DFT results

RbAgF4 (space group I4/mcm, #140) by r2SCAN meta-GGA -> density 4.08 g/cm³, cohesive energy 3.10 eV/atom